Simulation summary

With DFT (r2SCAN), we obtain for α-sodium monouranate an ε_s of 10.3.

Calculations on AlGa₇Sb₈ in F-43m with r²SCAN and r²SCAN+rVV10 yield a largest ω_LO among the polar modes of 324 cm-1.